Calculated properties

[DFT (PBEsol)] GeSi₂C₂Sn (100) (Imm2, No. 44), slab thickness = 9.3 Å: E_vac − EF = 4.40 eV
[DFT (r2SCAN)] RuMo (11-20) (P-6m2, No. 187), slab thickness = 5.5 Å: E_vac − EF = 4.36 eV
[DFT (r2SCAN)] Cu3Au-type Cu₃Pt (111), slab thickness = 8.6 Å: E_vac − EF = 4.97 eV
[RPBE] NaCl-type LaTe (001), slab thickness = 19.5 Å: E_vac − EF = 2.89 eV
[rSCAN] hcp Sc (0001), slab thickness = 5.1 Å: E_vac − EF = 3.70 eV; vs experiment: Sc (hcp, P63/mmc): work function = 3.5 eV
[DFT (PBE)] CuNi, (001)-oriented film, around 8 Å thick, {311} surface in the parent cubic setting, substitutional Ag on the outermost Cu sites: E_vac − EF = 4.32 eV
[DFT (PBEsol)] NiCoFe₂ (001) (Cmcm, No. 63), slab thickness = 4.1 Å: E_vac − EF = 4.83 eV
[revPBE] W₃TiTe₆S₂, 2D slab (remark: doubtful): E_vac − EF = 4.52 eV
[WC] Mo₂Nb (10-10) (P-3m1, No. 164), slab thickness = 3.9 Å: E_vac − EF = 4.31 eV
[PW91] ScSb, (001)-oriented film, thickness ≈ 12 Å, Y substituted for the outermost Sc: E_vac − EF = 4.14 eV
[DFT (PBEsol)] TaSe2, sheet: E_vac − EF = 5.46 eV
[PBE+D2] Al₆Cu (100) (C2/m, No. 12), slab thickness = 13.3 Å: E_vac − EF = 4.34 eV